Calculated properties

TlZrTe2 (P-3m1, No. 164) | r2SCAN+rVV10 | E_form -0.8 eV/atom
Nb2Si (Pnma, No. 62) | r2SCAN | E_form -0.6 eV/atom
Mg6Se5S (C2/m, No. 12) | HSE06 | E_form -1.4 eV/atom
FeV2Se5 (P-1, No. 2) | r2SCAN+rVV10 | E_form -0.7 eV/atom
AgPTe (Pnma, No. 62) | r2SCAN | E_form 0.0 eV/atom
anti-Ruddlesden–Popper Ca4As2O (I4/mmm, No. 139) | r2SCAN | E_form -2.0 eV/atom
La4N (Pm-3m, No. 221) | r2SCAN | E_form -0.5 eV/atom
MgAg2Cd2 (C2/m, No. 12) | r2SCAN | E_form -0.1 eV/atom
Mg3Ni2Si2 (Pbcm, No. 57) | r2SCAN | E_form -0.4 eV/atom
RbAlTe2 (I4/mcm, No. 140) | r2SCAN+rVV10 | E_form -1.0 eV/atom
CaLa3AlS7 (P6_3, No. 173) | HSE06 | E_form -2.1 eV/atom
zinc chromate (Cmcm, No. 63) | r2SCAN | E_form -1.8 eV/atom
calcium scandate (Fd-3m, No. 227) | r2SCAN+rVV10 | E_form -3.7 eV/atom
K2BaTa2O7 (I4/mmm, No. 139) | r2SCAN+rVV10 | E_form -3.0 eV/atom
Y2Zr2N3 (Cm, No. 8) | r2SCAN | E_form -1.7 eV/atom
hexagonal MnNiGa | r2SCAN | E_form -0.4 eV/atom